Simulation summary

formula, space group, system, method, remark, result
rutile TiO2, #136, "titanium-site ruthenium, total spin moment of 2 μB in the +2 charge state and 3 μB in the +1 charge state", DD-r2SCAN, "depends on the cell's size; such barriers missed their lab check, and real ones can be far lower", classical capture barrier from the configuration-coordinate curves (electron capture at charge +2) 1.05 eV
hexagonal La2O3, -, "defect pair of oxygen-site nitrogen and oxygen-site nitrogen, charge +1, spin 1/2, on the O site with 6 La at a mean 2.73 Å and the O site with 4 La at a mean 2.39 Å, about Cs symmetry, nucleus: La with 2 N at 2.34 to 2.70 Å and 5 O at 2.35 to 3.01 Å, 2.7 Å from the atom with the most spin, mean of 2 alike", DD-PBE0 on HSE06 geometries, this charge is never the stable one; the isotropic part lacks core polarization, isotropic ¹³⁹La hyperfine coupling a -2.40 MHz; axial ¹³⁹La hyperfine coupling b (A∥ = a + 2b) 4.78 MHz
amorphous In-Ga oxide (In:Ga = 1:2), -, "O atom (neighbours Ga at 2.02 Å (which has 4 O), In at 2.10 Å (5 O), Ga at 2.20 Å (5 O), In at 2.23 Å (5 O); 2.4 Å from the defect) at an O vacancy (charge 0; the missing O was bonded to 3 In and 1 Ga; nearest metals Ga at 1.8 Å, In at 2.0 Å, In at 2.0 Å, In at 2.8 Å and In at 3.6 Å)", LAK ΔSCF on r2SCAN geometries, not checked against measurements; a learned potential made the glass, core-level O 1s binding-energy shift (relative to its element's mean in the defect-free film) 0.18 eV
"fluorinated m-ZrO2(-111), F areal density 18.0 × 10¹⁴ cm⁻²", -, "reaction Zr(NMe3)* + 4 F* → Zr vacancy + ZrF4(NMe3)(g) at a top Zr atom (originally bonded to 6 F; already out on the surface, 6.4 Å from its lattice site), 1.33 nm² supercell with the surface rebuilt", rev-vdW-DF2//r2SCAN+rVV10, "not checked against measurements; the surface has many rebuilt forms, and lower ones may exist; the surface is metastable, as it has a lower form", desorption energy of the etch product 2.50 eV